{"formula": "B4 OZn", "case": "substitutional Ag on the Zn site complexed with substitutional Al on the Zn site, charge +1, spin 1/2, about C1 symmetry, nucleus: Zn with 4 O at 1.96 to 1.98 Å, 3.15 Å from the atom with the most spin", "xc": "r²SCAN on HSE06 geometries", "remark": "the sign means little, as η is near 1", "zinc-67 nuclear quadrupole coupling constant (NQCC) [MHz]": -4.01}